Computed values

Q: What does r²SCAN give for the Y–O complex (Y_La–O_i) in hexagonal La2O3 (q = -2, 4-coordinate O site, point group C1) (remark: the structure may be metastable in r2SCAN)?
A: The bond length O-Y (at the defect) is 2.210 Å and the net spin moment is 0 μB.